DFT results

- BaCu₅As₃ (Cmcm): DFT-r2SCAN 5p orbital population per Ba atom (occupied states) 6.0, mean energy of the filled barium 5p states measured from the Fermi level -13.57 eV, 3d orbital population per Cu atom (occupied states) 9.7, mean energy of the filled copper 3d states measured from the Fermi level -3.12 eV, 4s orbital population per As atom (occupied states) 1.7, mean energy of the filled arsenic 4s states measured from the Fermi level -11.42 eV
- La₂AuAl₂ (C2/m): DFT-r2SCAN 3p orbital population per Al atom (occupied states) 2.2, mean energy of the filled aluminum 3p states measured from the Fermi level -1.84 eV
- CoZnSb (Pnma): DFT-r2SCAN 5p orbital population per Sb atom (occupied states) 3.9, mean energy of the filled antimony 5p states measured from the Fermi level -3.98 eV
- Cs₂SnI₆ (Fm-3m): r2SCAN+rVV10 5p orbital population per Cs atom (occupied states) 6.0, occupied Cs 5p band centre relative to the VBM -7.42 eV, 5s orbital population per Sn atom (occupied states) 1.3, occupied Sn 5s band centre relative to the VBM -7.45 eV, 5p orbital population per Sn atom (occupied states) 2.1, 5p orbital population per I atom (occupied states) 5.4
- PbMgSnBr₆ (P4₂nm): r2SCAN+rVV10 6s orbital population per Pb atom (occupied states) 2.0, occupied Pb 6s band centre relative to the VBM -6.88 eV, 6p orbital population per Pb atom (occupied states) 1.3, 5s orbital population per Sn atom (occupied states) 2.0, occupied Sn 5s band centre relative to the VBM -4.87 eV, 5p orbital population per Sn atom (occupied states) 1.4
- C10H8Br2Cl2CuN2 (P21/c): r2SCAN+rVV10 2p orbital population per N atom (occupied states) 3.6, occupied N 2p band centre relative to the VBM -5.87 eV, 1s orbital population per H atom (occupied states) 0.7, occupied H 1s band centre relative to the VBM -6.56 eV, 3d orbital population per Cu atom (occupied states) 9.3, occupied Cu 3d band centre relative to the VBM -2.46 eV
- Ir₂ZnGe (P4/mmm): DFT-r2SCAN 4p orbital population per Ge atom (occupied states) 2.7, mean energy of the filled germanium 4p states measured from the Fermi level -6.03 eV
- Y₆Ni₁₃Al₄ (Im-3m): DFT-r2SCAN 4d orbital population per Y atom (occupied states) 2.3, mean energy of the filled yttrium 4d states measured from the Fermi level -2.65 eV, 3d orbital population per Ni atom (occupied states) 8.9, mean energy of the filled nickel 3d states measured from the Fermi level -2.07 eV, 3p orbital population per Al atom (occupied states) 2.4, mean energy of the filled aluminum 3p states measured from the Fermi level -3.28 eV
- CoNiCuGe (F-43m): DFT-r2SCAN 4s orbital population per Ge atom (occupied states) 1.5, mean energy of the filled germanium 4s states measured from the Fermi level -10.10 eV, 4p orbital population per Ge atom (occupied states) 3.3, mean energy of the filled germanium 4p states measured from the Fermi level -4.79 eV
- Fr2NaLuI6 (Fm-3m): r2SCAN+rVV10 5d orbital population per Lu atom (occupied states) 1.9, 4f orbital population per Lu atom (occupied states) 14, occupied Lu 4f band centre relative to the VBM -4.29 eV, 5p orbital population per I atom (occupied states) 5.5, occupied I 5p band centre relative to the VBM -1.25 eV
- La3InGa3 (C2/m): DFT-r2SCAN 5d orbital population per La atom (occupied states) 2.1, mean energy of the filled lanthanum 5d states measured from the Fermi level -1.52 eV, 4f orbital population per La atom (occupied states) 0.1, mean energy of the filled lanthanum 4f states measured from the Fermi level -1.09 eV, 5s orbital population per In atom (occupied states) 1.0, mean energy of the filled indium 5s states measured from the Fermi level -5.91 eV
- Cs₂Li₁₄Pb₃O₁₄ (Immm): DFT-r2SCAN 2p orbital population per O atom (occupied states) 5.2, occupied O 2p band centre relative to the VBM -1.22 eV
- Tl₄H₄Te₂O₁₀·10H₂O (P-1): r2SCAN+rVV10 6s orbital population per Tl atom (occupied states) 1.9, occupied Tl 6s band centre relative to the VBM -2.29 eV, 6p orbital population per Tl atom (occupied states) 0.5, occupied Tl 6p band centre relative to the VBM -2.60 eV, 1s orbital population per H atom (occupied states) 0.4, occupied H 1s band centre relative to the VBM -6.60 eV
- C9H13NO4 (P21): r2SCAN+rVV10 2p orbital population per N atom (occupied states) 3.3, occupied N 2p band centre relative to the VBM -3.51 eV
- CrNi₉Sb₂ (P4/mmm): DFT-r2SCAN 5p orbital population per Sb atom (occupied states) 3.6, mean energy of the filled antimony 5p states measured from the Fermi level -5.45 eV
- Tb₃Ni₁₉B₁₀ (C2/m): DFT-r2SCAN 5d orbital population per Tb atom (occupied states) 2.3, mean energy of the filled terbium 5d states measured from the Fermi level -3.53 eV, 3d orbital population per Ni atom (occupied states) 8.8, mean energy of the filled nickel 3d states measured from the Fermi level -2.45 eV, 2p orbital population per B atom (occupied states) 2.8, mean energy of the filled boron 2p states measured from the Fermi level -4.62 eV
- FrAuThTe₃ (Cmcm): r2SCAN+rVV10 5d orbital population per Au atom (occupied states) 9.7, occupied Au 5d band centre relative to the VBM -3.92 eV, 6d orbital population per Th atom (occupied states) 2.5, 5f orbital population per Th atom (occupied states) 0.6, occupied Th 5f band centre relative to the VBM -1.27 eV, 5s orbital population per Te atom (occupied states) 1.7
- CsTl2AsO4 (Imm2): DFT-r2SCAN 4s orbital population per As atom (occupied states) 0.5, occupied As 4s band centre relative to the VBM -8.09 eV, 4p orbital population per As atom (occupied states) 1.2, occupied As 4p band centre relative to the VBM -4.43 eV, 2p orbital population per O atom (occupied states) 5.0, occupied O 2p band centre relative to the VBM -2.27 eV
- Ta₄GaP (P4/mcc): DFT-r2SCAN 5d orbital population per Ta atom (occupied states) 4.1, mean energy of the filled tantalum 5d states measured from the Fermi level -2.59 eV, 4s orbital population per Ga atom (occupied states) 1.0, mean energy of the filled gallium 4s states measured from the Fermi level -7.84 eV, 4p orbital population per Ga atom (occupied states) 2.5, mean energy of the filled gallium 4p states measured from the Fermi level -3.75 eV
- Sc2Ni3PtGa2 (P3m1): DFT-r2SCAN 3d orbital population per Sc atom (occupied states) 1.8, mean energy of the filled scandium 3d states measured from the Fermi level -2.25 eV, 3d orbital population per Ni atom (occupied states) 8.9, mean energy of the filled nickel 3d states measured from the Fermi level -1.79 eV, 5d orbital population per Pt atom (occupied states) 9.0, mean energy of the filled platinum 5d states measured from the Fermi level -3.83 eV
- In₅Se₅Cl (P2₁/m): r2SCAN+rVV10 5s orbital population per In atom (occupied states) 1.2, occupied In 5s band centre relative to the VBM -4.77 eV, 5p orbital population per In atom (occupied states) 1.5, 4p orbital population per Se atom (occupied states) 4.5, occupied Se 4p band centre relative to the VBM -2.63 eV, 3p orbital population per Cl atom (occupied states) 5.4
- LaScMoO₆ (P312): DFT-r2SCAN 4d orbital population per Mo atom (occupied states) 3.3, occupied Mo 4d band centre relative to the VBM -3.99 eV, 2p orbital population per O atom (occupied states) 4.8, occupied O 2p band centre relative to the VBM -1.79 eV
- Ti3Fe2Ag (P4/mmm): DFT-r2SCAN 3d orbital population per Ti atom (occupied states) 2.9, mean energy of the filled titanium 3d states measured from the Fermi level -1.97 eV, 3d orbital population per Fe atom (occupied states) 6.9, mean energy of the filled iron 3d states measured from the Fermi level -2.12 eV, 4d orbital population per Ag atom (occupied states) 9.7, mean energy of the filled silver 4d states measured from the Fermi level -5.40 eV
- Au2GeBi (Pmmn): DFT-r2SCAN 6s orbital population per Bi atom (occupied states) 1.9, mean energy of the filled bismuth 6s states measured from the Fermi level -11.05 eV, 6p orbital population per Bi atom (occupied states) 3.2, mean energy of the filled bismuth 6p states measured from the Fermi level -3.23 eV
- CePt2AlSi (P4/nmm): DFT-r2SCAN 5d orbital population per Ce atom (occupied states) 2.2, mean energy of the filled cerium 5d states measured from the Fermi level -2.76 eV, 4f orbital population per Ce atom (occupied states) 1.1, mean energy of the filled cerium 4f states measured from the Fermi level -0.43 eV, 5d orbital population per Pt atom (occupied states) 8.9, mean energy of the filled platinum 5d states measured from the Fermi level -4.08 eV
- Na3Tl(PO4)2 (C2/m): DFT-r2SCAN 6s orbital population per Tl atom (occupied states) 0.7, occupied Tl 6s band centre relative to the VBM -6.19 eV, 6p orbital population per Tl atom (occupied states) 0.7, occupied Tl 6p band centre relative to the VBM -4.48 eV, 3p orbital population per P atom (occupied states) 1.1, occupied P 3p band centre relative to the VBM -4.83 eV
- InNbO₄ (Cmmm): DFT-r2SCAN 5s orbital population per In atom (occupied states) 0.5, occupied In 5s band centre relative to the VBM -5.03 eV, 5p orbital population per In atom (occupied states) 0.7, occupied In 5p band centre relative to the VBM -3.49 eV, 4d orbital population per Nb atom (occupied states) 2.4, occupied Nb 4d band centre relative to the VBM -3.81 eV
- La₄Sb₂N₂S (C2/m): r2SCAN+rVV10 5p orbital population per Sb atom (occupied states) 3.6, mean energy of the filled antimony 5p states measured from the Fermi level -2.14 eV, 2p orbital population per N atom (occupied states) 3.8, mean energy of the filled nitrogen 2p states measured from the Fermi level -2.37 eV, 3p orbital population per S atom (occupied states) 4.5, mean energy of the filled sulfur 3p states measured from the Fermi level -3.94 eV
- Ba8Al10O5(BO3)12 (P-1): DFT-r2SCAN 2p orbital population per O atom (occupied states) 5.1, occupied O 2p band centre relative to the VBM -2.68 eV
- Sr4SnRuO8 (P4/mmm): DFT-r2SCAN 5s orbital population per Sn atom (occupied states) 0.6, mean energy of the filled tin 5s states measured from the Fermi level -8.34 eV, 5p orbital population per Sn atom (occupied states) 0.9, mean energy of the filled tin 5p states measured from the Fermi level -5.59 eV, 4d orbital population per Ru atom (occupied states) 5.9, mean energy of the filled ruthenium 4d states measured from the Fermi level -4.04 eV
- Ba8Ag2In (C2/m): DFT-r2SCAN 5p orbital population per In atom (occupied states) 3.5, mean energy of the filled indium 5p states measured from the Fermi level -0.77 eV
- RbFe(SeO₃)(SeO₄) (R-3m): r2SCAN+U 2p orbital population per O atom (occupied states) 4.9, occupied O 2p band centre relative to the VBM -2.35 eV